Calculated properties

Nb4VS4 in C2/m, No. 12 by DFT (r2SCAN) → average volume per atom 17.0 Å³ per atom
Hf10Ga3PbSnC6 in P3m1 by DFT-PBEsol → incompressibility 140 GPa
LiBeVO4 in R3, No. 146 by DFT (r2SCAN) → modulus of rigidity (G) 43 GPa, Young modulus 111 GPa
Sr5CaSi2O10 in P21, (100) surface by DFT (r2SCAN) (remark: on (100), with the saddle 0.02 eV below the gas) → DFT-r2SCAN reaction barrier for H2 dissociation starting from the free molecule and clean surface 0 eV
Sc2ON in R-3m, No. 166 by DFT (r2SCAN) → modulus of rigidity (G) 144 GPa, Young modulus 348 GPa
SrNdGaO4 in Pna21, No. 33 by DFT (r2SCAN) → average volume per atom 13.2 Å³ per atom
Ba8Sr8Ca7GdMo8O47N in P1, No. 1 by DFT (r2SCAN) → average volume per atom 14.4 Å³ per atom
BaHf12Se8 in P4/mmm, No. 123 by DFT (r2SCAN) → theoretical density 9.21 g cm⁻³, decomposition energy ΔEd (compound minus competing phases) 63 meV per atom, crystal binding energy relative to isolated atoms 5.78 eV per atom, total DOS at the Fermi energy 0.38 per eV per atom
Li13Zn11N12 in P1, No. 1 by DFT (r2SCAN) → modulus of rigidity (G) 86 GPa, Young modulus 208 GPa
Ba2Bi2O5 in Pnma, No. 62 by hybrid DFT (HSE06) → theoretical energy gap 3.23 eV
ZnNb7S16 in P2/c, No. 13 by r²SCAN+rVV10 → theoretical energy gap 0.08 eV
LiBaYS3 in Cmcm, No. 63 by hybrid DFT (HSE06) → theoretical smallest direct band-gap energy Eg,dir 2.94 eV, theoretical band gap with SOC 2.74 eV